{"formula": "Sc₃VRu₄", "sg": "P4/mmm", "case": "Zr-for-Sc substitution (14-fold site), 1 of 12 replaced", "xc": "r2SCAN+SOC", "remark": "doubtful", "density of states within about 0.4 eV of the Fermi level [states/eV per atom]": 0.509}
{"formula": "Ta₂WSe₂Te₄", "sg": "P3m1", "xc": "rev-vdW-DF2", "density of states within about 0.4 eV of the Fermi level [states/eV per atom]": 0.578}
{"formula": "HfPo(112̄0) surface", "sg": "P6₃/mmc", "case": "d_slab = 5.6 Å", "xc": "GGA-PBEsol", "density of states within about 0.4 eV of the Fermi level [states/eV per atom]": 0.727}
{"formula": "L12 VPd₃", "xc": "HSEsol", "remark": "not the ground state; doubtful: the run may have ended in a false, metastable or unconverged electronic or spin state", "density of states within about 0.4 eV of the Fermi level [states/eV per atom]": 0.717, "spin polarisation near the Fermi level [%]": 45.74, "largest spin moment on one atom [μB]": 2.002}